{"compound": "non-crystalline InGaZnO4", "system": "O atom (bonded to 1 In, 1 Ga and 1 Zn; 3.94 Å from the defect) at an O vacancy holding two H (charge 0; as two H on metals; the missing O was bonded to 2 In and 1 Ga; nearest metals In at 2.0 Å, Ga at 2.0 Å, In at 2.9 Å, Ga at 3.6 Å and Ga at 3.9 Å)", "method": "r²SCAN", "remark": "such values missed their lab check; a learned potential made the glass; includes a lasting rearrangement of the glass", "¹⁷O quadrupolar coupling constant C_Q [MHz]": 4.66, "quadrupolar asymmetry": 0.58}